Simulation summary

r2SCAN with spin–orbit coupling predicts that electrons in GaAl3O6 in P-1 has a Seebeck coefficient at 300 K (doping 1e+18 per cm³) of -369 μV/K, a Seebeck coefficient at 300 K (doping 1e+19 per cm³) of -182 μV/K and a Seebeck coefficient at 300 K (doping 1e+20 per cm³) of -53 μV/K.
HSE06 with spin–orbit coupling predicts that mobile holes (h⁺) in AlInP2 in #122 has a Seebeck coefficient at 600 K (doping 1e+18 per cm³) of 658 μV/K, a Seebeck coefficient at 600 K (doping 1e+19 per cm³) of 460 μV/K, a Seebeck coefficient at 600 K (doping 1e+20 per cm³) of 269 μV/K and a Seebeck coefficient at 600 K (doping 1e+21 per cm³) of 106 μV/K.